{"formula": "Ni3Pd4", "sg": "C2/m", "xc": "DFT-r2SCAN", "magnetization M [Bohr magnetons per atom]": 0.6}
{"formula": "osmium oxide OsO2", "sg": "P42/mnm, no. 136", "xc": "DFT-HSE06", "magnetization M [Bohr magnetons per atom]": 0.0}
{"formula": "RbNb6S8", "sg": "P-6", "xc": "DFT-r2SCAN", "magnetization M [Bohr magnetons per atom]": 0.0}
{"formula": "magnesium beryllium oxide MgBe2O3", "sg": "Imm2, no. 44", "xc": "DFT-HSE06", "magnetization M [Bohr magnetons per atom]": 0.0}
{"formula": "Cs8Po", "sg": "I4/m", "xc": "DFT-r2SCAN", "magnetization M [Bohr magnetons per atom]": 0.1}
{"formula": "titanium vanadium boride TiVB2", "sg": "Amm2, no. 38", "xc": "DFT-r2SCAN", "magnetization M [Bohr magnetons per atom]": 0.0}
{"formula": "TeSeO4", "sg": "C2", "xc": "DFT-HSE06", "magnetization M [Bohr magnetons per atom]": 0.0}
{"formula": "Hg3As4O8", "sg": "P21/c, no. 14", "xc": "r2SCAN+rVV10", "magnetization M [Bohr magnetons per atom]": 0.0}